According to r2SCAN+rVV10, P63mc MoN(10-10) on I4/mmm Ba2ZnN2(001) (remark: this method failed a lab check: work of separation) has a work of separation of 1.60 J/m2. According to r2SCAN+rVV10, YB$_4$(110)/SrTiN$_2$(001) (remark: this method failed a lab check: work of separation) has a work of separation of 2.12 J/m2. According to r2SCAN+rVV10, MgF$_2$(100) with an Al(111) overlayer (remark: this method failed a lab check: a work of adhesion's change between two substrates) has a work of separation of 0.230 J/m2, a work of adhesion (capped at twice the metal surface energy) of 0.230 J/m2 and a contact angle (CA) of 141 degrees. According to r2SCAN+rVV10, AlSb(110)/NiF$_2$(110) has a work of separation of 0.601 J/m2, a minimum atom–atom distance between film and substrate of 1.83 angstrom and a dipole-induced potential shift at the interface of -0.507 eV. According to r2SCAN+rVV10, tetragonal Cu2ZnGeS4(001)/monoclinic YTaO4(001) has a work of separation of 0.818 J/m2, a minimum atom–atom distance between film and substrate of 2.11 angstrom and a dipole-induced potential shift at the interface of 0.205 eV. At the r2SCAN+rVV10 level, orthorhombic BaTiO$_3$(010)/AlInP$_2$(112) [zincblende (110)], lattice match 2 shows a work of separation of 1.41 J/m2, a minimum atom–atom distance between film and substrate of 1.82 angstrom and a dipole-induced potential shift at the interface of -2.16 eV. At the r2SCAN+rVV10 level, Li$_2$S(110)/ScAl$_3$N$_4$(010) [wurtzite (11-20)] shows a work of separation of 1.08 J/m2, a minimum atom–atom distance between film and substrate of 1.93 angstrom and a dipole-induced potential shift at the interface of 0.00898 eV. At the r2SCAN+rVV10 level, Bi$_2$Te$_2$Se(0001)/hexagonal CdS(0001)A shows a work of separation of 0.364 J/m2, a minimum atom–atom distance between film and substrate of 3.19 angstrom and a dipole-induced potential shift at the interface of -0.524 eV.